Calculated properties

compound, system, theory, remark, result
intermediate in the aqueous cleavage of the Ge-H bond of Ge(SiH3)2F-H (a cluster model of SiGe) by OH⁻, "3 further explicit waters, etchant at 1 mol/L, associative path; at this point: adduct", B3LYP-D4/C-PCM, -, Ge–H distance to the leaving group 1.536 Å; Ge-O bond length (entering group) 1.922 Å; angle subtended at the central atom by the added group and the leaving group 94 deg
gaseous GeH(OH)3⁻, "doublet, anion of: trihydroxygermane", ωB97X-D3(BJ), the ion is at best metastable, distance from central Ge to ligand H 1.639 Å; minimum center–ligand bond length r(Ge–O) 1.834 Å; longest center-to-ligand Ge–O distance 1.970 Å; min ∠H-Ge-O 94 deg; largest ∠H–Ge–O 172 deg; smallest angle subtended at germanium by two bonded oxygen atoms 90 deg
the transition state in the aqueous cleavage of the Ge-H bond of GeH(GeH3)2-H (a cluster model of germanium) by HF, "4 further explicit waters, etchant at 1 mol/L, direct path with no adduct; at this point: Ge-F forms, Ge-H breaks and 5 H transfers", B3LYP-D4/C-PCM, -, Ge–H distance to the leaving group 1.812 Å; imaginary frequency (absolute value) 1098 cm⁻¹; length of the partially formed Ge-F bond 2.077 Å; angle between the incoming and leaving groups at the reaction center 176 deg
gaseous GeH2I, name: iodogermyl radical, ωB97X-D3(BJ), -, distance from central Ge to ligand H 1.541 Å; germanium–iodine distance 2.483 Å; H–Ge–H angle 111 deg; hydrogen–germanium–iodine angle 108 deg
gaseous GeH2F2⁻, "doublet, anion of: difluorogermane", ωB97X-D3(BJ), -, distance from central Ge to ligand H 1.562 Å; distance from central Ge to ligand F 1.907 Å; F–Ge–F angle 167 deg; fluorine–germanium–hydrogen angle 94 deg; H–Ge–H angle 110 deg
the third transition state in the aqueous cleavage of the Ge-H bond of Ge(GeH3)2(OH)-H (a cluster model of germanium) by OH⁻, "3 further explicit waters, etchant at 1 mol/L, associative path; at this point: H transfer", B3LYP-D4/C-PCM, -, Ge–H distance to the leaving group 3.379 Å; imaginary frequency (absolute value) 1208 cm⁻¹
gaseous GeH3, name: germyl radical, ωB97X-D3(BJ), -, distance from central Ge to ligand H 1.537 Å; H–Ge–H angle 111 deg
Ge(SiH3)3-H in aqueous solution, "bond at the dash intact, prior to any attack", B3LYP-D4/C-PCM, -, Ge–H distance to the leaving group 1.547 Å